DFT results

cubic boron phosphide, Mg substitutional on B (Mg_{B}) / HSE06 / shortest Mg–P separation, defect charge +1 2.26 Å / off-center displacement of Mg (charge state +1) 0.15 Å / shortest Mg–P separation, defect charge 0 2.25 Å / off-center displacement of Mg (charge state 0) 0.06 Å / shortest Mg–P separation, defect charge -1 2.23 Å / off-center displacement of Mg (charge state -1) 0.02 Å
zinc-blende aluminum phosphide (F4̄3m, No. 216), Mg interstitial (Mgᵢ) / r²SCAN / shortest Mg–P separation, defect charge +2 2.40 Å